Computed values

According to LDA, the tantalum niobium carbide TaNb$_3$C$_2$ in Pmn2$_1$ has a density of states N(E) averaged over approximately E$_F$ ± 0.4 eV of 0.418 states/eV per atom.
At the r2SCAN-L level, Ta5CdS12 in P3 (far pair) shows a density of states N(E) averaged over approximately E$_F$ ± 0.4 eV of 0.349 states/eV per atom.
At the r2SCAN+SOC level, a K-on-Ba substitution in barium hafnium tantalum oxide Ba$_2$HfTaO$_6$ in Fm$\bar{3}$m (1 in 8) shows a density of states N(E) averaged over approximately E$_F$ ± 0.4 eV of 0.173 states/eV per atom.
At the MS-PBEl level, PdCu$_{19}$ intermetallic in P4/mmm shows a density of states N(E) averaged over approximately E$_F$ ± 0.4 eV of 0.308 states/eV per atom.